Computed values

We ran PBEsol on the neutral Cu self-interstitial (Cu_i) in kaliochalcite (KH3Cu2S2O10) (calculated in a cell of 36 atoms) and found that its total magnetic moment per cell is 3 Bohr magnetons and its largest local magnetic moment (spin contribution) is 0.552 Bohr magnetons.
When LaMoN2 [P4/mmm] is calculated with rev-vdW-DF2, the density of states within about 0.4 eV of the Fermi energy is 0.334 states/eV per atom.
We ran WC on ordered Mo0.75W0.25Au2 [Imm2] (remark: doubtful: it includes the strain energy of another functional's geometry) and found that its alloy formation enthalpy from the Cmcm parent compounds MoAu2 and WAu2 is -1.195 meV atom⁻¹.
We ran PBEsol on the (100) face of SrRuNiSi2 [I-4m2] (8.0 Å slab) and found that its γ_surf is 1.60 J/m².
When the (100) face of ScCuB [Cmcm] (3.4 Å slab) is calculated with r2SCAN+D3(BJ)-ATM, the calculated band gap is 0.00 eV.
When the (11-20) surface of Zr4SiC2P [P-6m2] (5.0 Å film) is calculated with r2SCAN, the calculated band gap is 0.00 eV.
When a neutral Al-on-Fe antisite in FeAl5 [I4/mcm] (24-atom cell, Al-rich) is calculated with PET-OMat-S (machine-learned potential), the defect formation enthalpy ΔHf is 0.58 eV.
When Rh5Ni4 [I4/mmm] is calculated with HISS, the calculated band gap is 0.00 eV.
When Al2BNP2 [Cm] is calculated with LDA, the calculated band gap is 0.19 eV.
When the (100) face of Zn6S5Te [C2] (5.8 Å slab) is calculated with vdW-DF3-opt2 (remark: doubtful: it includes the strain energy of another functional's geometry), the γ_surf is 0.62 J/m².
We ran PBEsol on a neutral Fe-on-Mo antisite (8-fold site) in V4Mo3Fe [P4/mmm] (32-atom cell) and found that its density of states within about 0.4 eV of the Fermi energy is 0.796 states/eV per atom, its spin polarization near EF is 13.80 % and its largest local magnetic moment (spin contribution) is 1.168 Bohr magnetons.
When a neutral H interstitial defect (H_i) in ordered PbS0.125Se0.375Te0.5 [R-3m] (32 atoms per supercell, pure elements as reference) is calculated with BEEF-vdW (remark: doubtful: it includes the strain energy of another functional's geometry), the defect formation enthalpy ΔHf is 1.38 eV.
When a (010) film of Tl4InI5 (about 10 Å thick, with Ag for the outermost In) is calculated with PBEsol, the E_vac − E_CBM is 3.23 eV.
When BeAg2SiTe4 [I-4] is calculated with HSE06, the a is 6.257 angstrom, the lattice parameter c is 11.44 angstrom, the density is 5.658 g cm⁻³, the nearest-neighbor distance averaged over all atoms is 2.545 angstrom and the average distance d_avg from Te to the 4 nearest atoms is 2.643 angstrom.
When a neutral Ac interstitial in NaAcTe2 [R-3m] (28-atom cell) is calculated with PBEsol (remark: doubtful), the total magnetic moment per cell is 0.096 Bohr magnetons and the largest local magnetic moment (spin contribution) is 0.007 Bohr magnetons.
We ran r2SCAN on a substitutional Bi impurity at the Zn site (Bi_Zn) (site 1 of 5) in MgZn5SeTe5 [P1] (1 of 10 replaced) and found that its a is 4.320 angstrom, its cell parameter along the b axis is 7.221 angstrom, its lattice parameter c is 11.49 angstrom, its doped-site bond distance d_avg, averaged over the 4 nearest neighbours is 3.045 angstrom and its relative change in volume per atom is 3.464 %.